- tetragonal ZnO (P42/mmc): PBEsol density 5.672 g/cm³, mean distance to the nearest neighbour 2.004 Å, lattice constant a 2.982 Å, lattice constant c 5.357 Å, mean distance from the Zn site to its 4 nearest neighbours 2.004 Å; vs measured: ZnO (P63mc): density = 5.61 g/cm³ (theoretical density)
- BaSrMg2SiGe (Imm2): r²SCAN density 3.784 g/cm³, mean distance to the nearest neighbour 3.006 Å, lattice constant a 6.514 Å, lattice constant b 6.514 Å, lattice constant c 15.48 Å, mean distance from Si to its 4 nearest neighbours 2.806 Å
- orthorhombic ZrPt5 (Cmmm): r²SCAN density 18.45 g/cm³, mean distance to the nearest neighbour 2.788 Å, lattice constant a 3.958 Å, lattice constant b 12.06 Å, lattice constant c 4.022 Å, mean distance from the Zr site to its 12 nearest neighbours 2.819 Å
- monoclinic Ba8Cu3Au (C2/m): r²SCAN density 5.032 g/cm³, mean distance to the nearest neighbour 3.387 Å, lattice constant a 11.37 Å, lattice constant b 11.38 Å, lattice constant c 8.094 Å, β of the conventional cell 110.5 °